Computed values

rVV10 gives ZrSn$_2$S$_5$Se in P3m1 an average electron effective mass of 0.57 m₀.

GGA-PBEsol predicts that SrSnS2 in Pm (remark: doubtful: the gap is so narrow that the bands may be inverted) has an average electron effective mass of 0.10 m₀.

GGA-PBEsol predicts that Li2AcAlTe2SeS in Cm, monoclinic has an average electron effective mass of 0.57 m₀.

HSE gives Mg$_2$CdZnTeSe$_3$ in Pmm2 an average electron effective mass of 0.16 m₀.

GGA-PBEsol predicts that Ba$_4$Hf$_3$PbO$_{12}$ in P4/mmm has an average electron effective mass of 0.48 m₀.

r²SCAN+D3(BJ)-ATM gives Sr$_2$Ag$_2$Se$_3$ in C2/m an average electron effective mass of 0.18 m₀.

r²SCAN-L predicts that Sr4SbBiO in I4mm has an average electron effective mass of 0.25 m₀.

r²SCAN predicts that Na$_3$ClBr$_2$ in P$\bar{3}$m1 has an average electron effective mass of 0.35 m₀.

r²SCAN+rVV10 gives Cs$_2$NaLiZn$_2$O$_4$ in Cm an average electron effective mass of 0.33 m₀.

v2-sregTM gives BiInSb$_2$Se$_6$ in Cm an average electron effective mass of 0.24 m₀.

revTPSS predicts that Na$_2$GeBr$_2$Cl$_2$ in Cmmm has an average electron effective mass of 0.55 m₀.

r²SCAN+D4 gives CaCdAl8O14 in C2 an average electron effective mass of 0.45 m₀.

r²SCAN predicts that Sr$_4$GeSe$_5$ in I4 (remark: doubtful) has an average electron effective mass of 0.44 m₀.

TASK predicts that GaAlAsSb in P3m1 has an average electron effective mass of 0.28 m₀.

rMS-RPBEl gives LaLuNb$_2$O$_8$ in Cm (remark: doubtful) an average electron effective mass of 1.46 m₀.

GGA-PBEsol gives Mg2BeZnS4 in R3m an average electron effective mass of 0.26 m₀.